Computed values

formula	case	theory	¹¹B quadrupolar coupling constant C_Q [MHz]	spin-up minus spin-down electron count in the atom's Voronoi cell [electrons]
c-boron nitride	manganese-on-boron substitution, charge +1, spin 1/2, about D2d symmetry, nucleus: B with 4 N at 1.55 to 1.57 Å, 4.44 Å from the atom with the most spin, mean of 4 alike	r²SCAN on HSE06 geometries	-0.17	0.000